First-principles data

Formula, Space group, Case, Functional, Remark, Squared amplitude of the normalised mass-weighted eigenvector on one N atom at a distance of 1.68 Å from the defect Be, Squared amplitude of the normalised mass-weighted eigenvector on one N atom at a distance of 1.67 Å from the defect Be, Fractional contribution of the defect's beryllium atom to the kinetic energy of the mode, Squared amplitude of the normalised mass-weighted eigenvector on one N atom at a distance of 1.59 Å from the defect Be, Fractional contribution to the mode kinetic energy from a Ga neighbour 2.20 Å away from the Be of the defect, Squared amplitude of the normalized mass-weighted eigenvector on a nearby N atom (larger value of 2 such atoms)
wurtzite gallium nitride, #186, "beryllium-calcium pair (Be_i–Ca_Ga), charge +1, C1 but nearly Cs symmetry, local vibrational mode: the 6th highest of 9 found about its light atoms, in a phonon gap", r2SCAN, further local modes may be missing, 0.23, 0.20, 0.14, 0.08, 0.06, 0.05